First-principles data

According to r2SCAN on r2SCAN+rVV10 geometries, a surface O atom (bonded to Ga, and to Si of the adsorbate; 0.1 Å above the adsorbate-free surface's top heavy atom) beside the adsorbed product of the step O-H* + SiH3(NiPr2) → O-SiH3* + HNiPr2 on amorphous InGaZnO4 with 6.9 OH groups/nm² (coverage 0.86 per nm²) (remark: one small patch, and a learned potential made the glass; the surface is metastable, as it has a lower form; the product may have lower forms) has a net Bader charge of the oxygen atom in the ground state of -1.48 e and a final-state Bader charge of O, including the core-hole charge of -0.83 e.